ZnAl₂Te₄ in P4̄2m by DFT (r2SCAN) → Hill-averaged shear modulus GH 23.04 GPa, VRH Young's modulus 57.65 GPa, elastic stiffness c11 58.55 GPa, elastic stiffness c12 33.24 GPa, elastic stiffness c13 26.64 GPa
VRh₃ in Pm3̄m, (001)-plane biaxial strain: +0.8% by DFT (LDA) → mean carrier speed at the Fermi energy 4.733 10⁵ m/s